At the PBE level, a thin (11-20)-oriented layer of ordered InP0.5Sb0.5 (around 8 Å in thickness, indices relative to the ordered structure's axes) shows a lattice parameter a of 6.930 angstrom, a b of 7.587 angstrom, an average distance from each atom to its closest neighbor of 2.760 angstrom and a geometric thickness (center to center of the outermost atoms) of 6.335 angstrom. According to PBEsol, Fe5Co2PtNi2 [P4mm, No. 99] has a lattice parameter a of 2.629 angstrom and a cell length c of 16.56 angstrom. At the PBEsol level, the Zn(Li) defect in Li2O [R-3m, No. 166] (1-in-16 doping, with +1.6% equibiaxial strain parallel to (111)) shows a lattice parameter a of 3.294 angstrom, a cell length c of 8.204 angstrom, an average distance from the impurity site to the 4 nearest atoms of 2.126 angstrom and a change in average atomic volume of 4.199 %. According to PBEsol, Co3Fe [Pm-3m, No. 221] has a lattice parameter a of 3.483 angstrom. According to r²SCAN, a 2D slab of In2AsBi has a lattice parameter a of 4.532 angstrom and a geometric thickness (center to center of the outermost atoms) of 3.615 angstrom. According to PBE+D3(BJ), the Pb(Sb) defect (3-fold site) in Sb2SSeI2 [P2_1/m, No. 11] (1 out of 8) has a lattice parameter a of 8.546 angstrom, a b of 4.064 angstrom, a cell length c of 10.33 angstrom, an average distance from the impurity site to the 3 nearest atoms of 2.885 angstrom and a change in average atomic volume of 0.355 %. According to PBEsol, Se substituting for P (site 1 of 2) in Ga3PAs2 [P3m1] (1 in 6) has a lattice parameter a of 3.990 angstrom, a cell length c of 19.32 angstrom, an average distance from the impurity site to the 4 nearest atoms of 2.563 angstrom and a change in average atomic volume of 1.903 %. At the PBEsol level, FeTi2P2Cl2 [Cm, No. 8] (remark: doubtful) shows a lattice parameter a of 12.73 angstrom, a b of 3.269 angstrom, a cell length c of 5.771 angstrom, a ρ_calc of 3.968 g/cm³, an average distance from each atom to its closest neighbor of 2.273 angstrom and a cell angle beta (conventional cell) of 97.76 deg. Experimentally, CsLaS2 (R-3m) has a = 4.306, c = 24.08 Å (α-NaFeO2 type, X-ray diffraction). According to PBE, CsLaS2 [R-3m, No. 166] has a lattice parameter a of 4.350 angstrom and a cell length c of 24.21 angstrom. At the PBE level, BeNi3Al2 [Cmmm, No. 65] shows a lattice parameter a of 4.016 angstrom, a b of 12.01 angstrom and a cell length c of 2.772 angstrom. At the r²SCAN level, O substituting for N (site 1 of 2) in CaCd2C3N6 [C2/m] (8.33% O) shows a lattice parameter a of 6.243 angstrom, a b of 10.99 angstrom, a cell length c of 5.384 angstrom, an avg. dopant–NN distance of 1.218 angstrom and a change in average atomic volume of 2.963 %. According to PBE+D3(BJ), the P(S) defect in MoSSe [P-3m1, No. 164] (1 out of 8) has a lattice parameter a of 3.220 angstrom, a cell length c of 12.23 angstrom, an average distance from the impurity site to the 3 nearest atoms of 2.409 angstrom and a change in average atomic volume of -0.794 %. At the PBEsol level, the Se(Te) defect in a sheet of WTe2 (1 out of 24) shows a lattice parameter a of 3.478 angstrom, a geometric thickness (center to center of the outermost atoms) of 3.724 angstrom, an average distance from the impurity site to the 3 nearest atoms of 2.530 angstrom and a per-atom area change ΔA/A0 of -0.550 %. At the PBEsol level, a thin (001)-oriented layer of Ta (thickness t ≈ 13 Å) shows a lattice parameter a of 3.282 angstrom, an average distance from each atom to its closest neighbor of 2.781 angstrom and a geometric thickness (center to center of the outermost atoms) of 11.15 angstrom. According to r²SCAN, HfTi2NbN4 [P-1, No. 2] has a lattice parameter a of 3.067 angstrom, a b of 5.324 angstrom and a cell length c of 5.392 angstrom. At the PBE level, the S(As) defect in InGaNAs [P3m1, No. 156] (dopant: S, 11.1%) shows a lattice parameter a of 3.722 angstrom, a cell length c of 6.572 angstrom, an average distance from the impurity site to the 4 nearest atoms of 2.536 angstrom and a change in average atomic volume of -0.188 %.